compound  case  functional  Au IAO atomic charge [e]  intrinsic atomic orbital charge on the 5-aminotetrazolate ligand [e]  hydroxide ligand IAO charge [e]  net atomic charge of the most positive H from IAO population analysis [e]
Au(CH2N5)(OH)⁻ (aq)  linear, singlet, ligand bound by 1 ring N; ligand, in any protonation state: 5-aminotetrazolate  ωB97M-V/SMD//B3LYP-D4 with no outer waters  0.45  -0.74  -0.71  0.378